Simulation summary

formula  system  method  mean bond length from Ru to the ligand's carboxyl O [Å]  number of hydrogen bonds donated to the outer waters  number of hydrogen bonds accepted from the outer waters
[Ru(C$_{3}$H$_{2}$O$_{4}$)$_{3}$]3- (solvent: water)  octahedral, doublet, ligand bound by 6 carboxyl O; ligand, in any protonation state: malonate  B3LYP-D4/C-PCM with 12 explicit outer waters  2.038  0.00  12